Calculated properties

compound	symmetry	system	theory	computed band gap Eg [eV]
Au7AgCuSn3	No. 44	[010] axis strained uniaxially by +1.2%	HISS	0.00
C4H8N2O2Se	No. 2	[010] axis strained uniaxially by -3%	DSH	4.89